| Formula | Space group | Method | Heat of formation [eV per atom] |
|---|---|---|---|
| rhombohedral Ba₄Pd₄Li₃CuZn₄ | R3m | r2SCAN meta-GGA | -0.41 |
| monoclinic Co₂NiCu₅ | C2/m | PET-OMat-S (machine-learned potential) | 0.15 |